hybrid DFT (HSE06) predicts that Cd₄PbSe₅ (Imm2) has a calculated smallest direct gap of 2.211 eV. DFT (LDA) predicts that SnHg₂SiP₄ (I-4) has a calculated smallest direct gap of 0.311 eV.